DFT results

crystal; space group; case; functional; valence-band conductivity effective mass based on HSE06 bands [m_e]
LuHSe; P6̄m2; carriers: holes; a thermal average over PBEsol's bands (fitted to HSE06's); 0.236